- Al<sub>2</sub>Ga<sub>2</sub>AsSb<sub>3</sub> [P3m1], neutral Ga-on-Al antisite defect (site 2 of 2), 32-atom cell: DFT (PBEsol) density of states within about 0.4 eV of the Fermi level 0.051 states/eV per atom
- Sr3Pd2Sn3 [C2/m], (010) surface, 7.0 Å film: HSE12s density of states within about 0.2 eV of the Fermi level 0.517 states/eV per atom
- IrCu2Al9 [P4/mmm], neutral Al-on-Cu antisite, 48-atom cell: DFT (PBEsol) density of states within about 0.4 eV of the Fermi level 0.354 states/eV per atom
- Ga<sub>2</sub>NiRhSr(100) [I-4m2], 8.2 Å film: DFT (r2SCAN) mean distance to the nearest neighbour 2.520 Å, distance between the film's outermost nuclei 6.674 Å, shortest distance between two atoms 2.331 Å
- AlNb<sub>8</sub> [Fmmm], neutral Al vacancy, 36-atom cell: r2SCAN+SOC density of states within about 0.4 eV of the Fermi level 1.073 states/eV per atom
- BaPdAs [P-6m2], (11-20) surface, 8.6 Å film: DFT (r2SCAN) mean distance to the nearest neighbour 2.734 Å, distance between the film's outermost nuclei 6.567 Å, shortest distance between two atoms 2.431 Å
- AlZr<sub>2</sub>Sc [P4/mmm], Mn substituting for Zr, 1 in 16: DFT (r2SCAN) density of states within about 0.4 eV of the Fermi level 0.886 states/eV per atom, spin polarisation near the Fermi level 1.27 %, largest spin moment on one atom 3.826 μB
- SnPd<sub>2</sub>Se<sub>3</sub> [P-3], neutral Ne interstitial defect, 36-atom cell: r2SCAN+SOC density of states within about 0.4 eV of the Fermi level 0.471 states/eV per atom
- Pd2AsTe [P-6m2]: WC (remark: doubtful) mean Fermi velocity 5.941 10⁵ m/s
- In<sub>6</sub>NiCuPd<sub>4</sub> [I4/mmm]: DFT-LDA (remark: doubtful: it includes the strain energy of another functional's geometry) energy of mixing from Pd2CuIn3 and Pd2NiIn3 in the P4/mmm structure -0.738 meV/atom
- AuCu4In [F-43m], neutral Au-on-In antisite, 24-atom cell, from the pure elements: DFT (PBEsol) defect formation energy 0.39 eV
- BaMnP2Se8 [P-3], (10-10) surface, 10.5 Å film: hybrid DFT (HSE06) net moment 0.25 μB/atom
- BiAs<sub>3</sub>S<sub>6</sub> [P2<sub>1</sub>/m], atomically thin sheet, 1 layer: N12 ionization energy 5.13 eV
- Ir<sub>4</sub>FeRu [Pmmm]: DFT (r2SCAN) density of states within about 0.2 eV of the Fermi level 0.900 states/eV per atom, spin polarisation near the Fermi level -3.83 %, largest spin moment on one atom 2.934 μB
- PtAl4Si [R-3m], (10-10) surface, 4.9 Å film: hybrid DFT (HSE06) work function 4.17 eV
- Ni<sub>4</sub>MgAs<sub>2</sub>(001) [P4<sub>2</sub>/mnm], 9.1 Å film: r2SCAN+rVV10 work function 4.72 eV
- Ce<sub>2</sub>S<sub>3</sub>, thin (001)-oriented layer, about 8 Å thick: PBEsol+SOC net moment 0.37 μB/atom
- CoFe<sub>8</sub>(100) [I4/mmm], 8.4 Å film: DFT (r2SCAN) surface energy 2.48 J/m2
- CdSiN2 [Pna21], (010) surface, 6.7 Å film: hybrid DFT (HSE06) theoretical band gap 2.59 eV
- Nb<sub>5</sub>S<sub>4</sub>(101) [I4/m], 12.5 Å film: DFT (r2SCAN) density of states within about 0.2 eV of the Fermi level 0.540 states/eV per atom
- AlIn<sub>2</sub>N<sub>3</sub> [P6<sub>3</sub>mc], neutral Al-on-In antisite defect (site 1 of 2), 48-atom cell: DFT (r2SCAN) mean outward shift of the defect site's first shell of neighbours -0.199 Å, largest shift of a host atom 0.250 Å
- Hf4CuGa [P4/mcc], neutral Cu vacancy, 24-atom cell, from the pure elements: DFT (r2SCAN) defect formation energy 1.36 eV
- Sr4Mg3Ag [P4/mmm]: r2SCAN+rVV10 density of states within about 0.2 eV of the Fermi level 0.790 states/eV per atom
- YGa3 [Pm-3m], (111) surface, 7.3 Å film: WC density of states within about 0.2 eV of the Fermi level 0.611 states/eV per atom